DFT results

Gd1 O6 Pd1 Sb1 (P312) by r²SCAN => number of electrons in occupied 5s states per Sb atom 0.7, Sb 5s-band center vs. VBM (occupied states) -7.77 eV, number of electrons in occupied 5p states per Sb atom 1.0, Sb 5p-band center vs. VBM (occupied states) -4.71 eV, number of electrons in occupied 2p states per O atom 4.9, O 2p-band center vs. VBM (occupied states) -2.66 eV
RbSrMnCl5 (C2/c) by r2SCAN+U+rVV10 => absolute difference between majority- and minority-spin VBM energies 0.70 eV, spin splitting between the conduction band edges 0.26 eV
CuAl2-type diiron boride by r²SCAN => unscreened Drude ħω_p 4.42 eV, solar absorptivity of the opaque material 41 %, daylight transmittance of a 10 nm film 21 %, average imaginary part of the interband relative permittivity (800–2500 nm) 39
Co28Ni (I-43m) by r²SCAN => formation energy per atom 0.04 eV/atom
LiSr3PtO6 (R-3c) by r²SCAN => d_NN(Pt–O) 1.99 Å, d_NN(Li–O) 2.26 Å, d_NN(Sr–O) 2.47 Å
Pd12Cu5Au (C2/m) by r²SCAN => average net Bader charge per Pd atom -0.10 e, average net Bader charge per Cu atom 0.28 e, average net Bader charge per Au atom -0.21 e
C₁₀H₁₀N₄S (P1̄) by r2SCAN+rVV10 => m*_DOS (electrons) 2.7 m_0, conduction-band effective DOS at 300 K 1.1e+20 cm^-3, splitting between the lowest and second-lowest conduction bands 0.32 eV, effective mass (holes) 3.2 m_0, hole density-of-states effective mass 5.2 m_0, 300 K effective density of valence-band states N_V 3e+20 cm^-3
Ba2 Ni1 Pd1 (R3m) by r2SCAN+rVV10 => product of resistivity and electron mean free path along the least favourable axis 43.7 ×10⁻¹⁶ Ω m², spin polarization of the current -6 %